GeBi$_{2}$S$_{4}$ in R$\bar{3}$m
functional: rVV10
hole mass (harmonic mean over directions): 0.379 m_e
shear modulus (Hill average): 25.27 GPa
Young's modulus (Hill average): 63.03 GPa
elastic constant C11: 96.65 GPa
elastic constant C12: 27.25 GPa

Nb$_{6}$Pt$_{3}$CuNi$_{2}$ in C2/m, at 20 GPa
functional: PET-OMAD-S (machine-learned potential)
lowest optical phonon at the zone centre (negative if imaginary): 99.51 cm⁻¹

A15 vanadium-gallium in Pm$\bar{3}$n
functional: PET-OMat-S (machine-learned potential)
volume: 13.7 Å³ per atom

Rh$_{2}$AgSn in Fm$\bar{3}$m
functional: WC
density of states within about 0.2 eV of the Fermi level: 0.415 states/eV per atom
mean Fermi velocity: 5.014 10⁵ m/s

calcium zirconate in Pm$\bar{3}$m, on the lattice of CaGeO3
functional: rigid-ion Morse (force field)
lowest optical phonon at the zone centre (negative if imaginary): -206.6 cm⁻¹

NiCu in C2/m
functional: r²SCAN
lattice constant a: 4.293 Å
lattice constant b: 2.477 Å
lattice constant c: 4.324 Å
density: 9.361 g/cm³
mean distance to the nearest neighbour: 2.477 Å
mean distance from Cu to its 12 nearest neighbours: 2.484 Å

Al$_{6}$PAs$_{3}$Sb$_{2}$ in P$\bar{4}$m2
functional: GGA-PBEsol
remark: doubtful
mean electronic relative permittivity: 10.31
mean lattice thermal conductivity at 300 K: 27.68 W/(m K)
lattice thermal conductivity across the c axis at 300 K: 32.00 W/(m K)
lattice thermal conductivity along the c axis at 300 K: 19.04 W/(m K)
mean lattice thermal conductivity at 300 K with a single isotope of each element: 28.00 W/(m K)
long-wavelength refractive index (mean over directions): 3.211

Ga$_{4}$NP$_{2}$As in I$\bar{4}$2m, +5.4% shear strain between [110] and [001]
functional: HSE
calculated smallest direct gap: 1.337 eV
energy relative to the unstrained cell: 13.53 meV/atom
shear stress: 4.407 GPa

Mn$_{3}$Pt in Pm$\bar{3}$m
functional: optB86b-vdW
net moment: 0.42 μB per atom

Ga₆HfTi in #123
functional: r²SCAN
volume: 16.1 Å³ per atom

RuPtO4 in Cmmm, at 4 GPa
functional: r²SCAN
remark: without LO-TO splitting
top optical phonon: 756 cm⁻¹

LaRu in Pm$\bar{3}$m, on the lattice of YRu
functional: GGA-PBEsol
density of states within about 0.2 eV of the Fermi level: 0.773 states/eV per atom
mean Fermi velocity: 5.322 10⁵ m/s
Drude plasma energy (mean over directions): 5.877 eV
resistivity times mean free path, ρλ (mean over directions): 8.326 10⁻¹⁶ Ω m²

Cs₂MgSiTe₄ in I-42m
functional: HSE
remark: doubtful: it includes the strain energy of another functional's geometry
energy of formation: -0.85 eV per atom

Ta$_{2}$Nb$_{3}$TiC$_{6}$ in P3m1
functional: r²SCAN
volume: 11.0 Å³ per atom

Sn$_{2}$AsS in R$\bar{3}$m, -1.2% uniaxial strain along [11-20]
functional: HISS
density of states within about 0.2 eV of the Fermi level: 0.392 states/eV per atom
mean Fermi velocity: 7.743 10⁵ m/s
energy relative to the unstrained cell: 0.313 meV/atom
uniaxial stress, positive in tension: -0.493 GPa

RbScZnBr$_{3}$Cl$_{3}$ in P1
functional: HSE
mean distance from Cl to its 2 nearest neighbours: 2.498 Å